{"compound": "AgNiPd6", "space_group": "P4/mmm", "method": "EAM (force field)", "remark": "without LO-TO splitting", "top optical phonon [cm-1]": 218}
{"compound": "HgZn2CdTe4", "space_group": "I-4", "method": "PET-MAD-S 1.6 (machine-learned potential)", "remark": "without LO-TO splitting", "top optical phonon [cm-1]": 179}